{"formula": "skutterudite Ge₃Ir₂Se₃", "xc": "strained cells' stresses (r²SCAN)", "longitudinal modulus, as AMSET was given it [GPa]": 223}